[AM05] Ti₂Pt₂GeSi [R3m, No. 160], -1.5% uniaxial strain along [0001]: calculated band gap Eg = 0.78 eV
[r2SCAN+SOC] CdSnBr₄ [C2/m, No. 12]: calculated band gap Eg = 2.44 eV
[HSE] Pb₂ZrTiO₆ (PZT 50/50) [Pm, No. 6]: calculated band gap Eg = 3.90 eV
[r2SCAN+D3(BJ)] SiO₂ (silicon dioxide) [I4₁/amd, No. 141], on the lattice of GeO2: calculated band gap Eg = 4.51 eV [experiment: unstrained SiO2 (phase not stated): band gap 9.0 eV (indirect)]
[r²SCAN] KAgSe [P4/nmm, No. 129], +5.4% shear strain between [001] and [110]: calculated band gap Eg = 0.93 eV
[B3LYP] Ba₃SrGe₂Se₈ [Pm, No. 6]: calculated band gap Eg = 2.80 eV
[DFT-LDA] NiSc₂S₄ [C2/m, No. 12] (remark: not the ground state): calculated band gap Eg = 0.30 eV
[HSE12s] TaW₃Mo₄ [Pmmm, No. 47], on the lattice of TaNb3Mo4: calculated band gap Eg = 0.00 eV
[HISS+SOC] In₅P₂As₂Sb [I4̄m2, No. 119]: calculated band gap Eg = 0.62 eV
[HSE] InGa₃AsSb₃ [R3m, No. 160], -4.5% biaxial strain in the (0001) plane: calculated band gap Eg = 0.00 eV
[DD-r2SCANH] LuHfTaO6 [P42nm]: calculated band gap Eg = 5.95 eV
[HSEsol] Sc₂MgSi₂ [P4/mbm, No. 127], on the lattice of Sc2AlSi2: calculated band gap Eg = 0.00 eV
[DFT-LDA] ordered Hg₀.₂Zn₀.₈S [I4̄, No. 82], +0.8% biaxial strain in the (001) plane: calculated band gap Eg = 1.19 eV
[DFT-LDA] YTiCu₂ [P4/mmm, No. 123], on the lattice of YTiRu2: calculated band gap Eg = 0.00 eV
[HSE] MgPdAu₆ [I4/mmm, No. 139]: calculated band gap Eg = 0.00 eV
[r2SCAN+D4] NaH₃N₃C₃O₃Cl [R3m, No. 160], -0.75% biaxial strain in the (0001) plane: calculated band gap Eg = 5.47 eV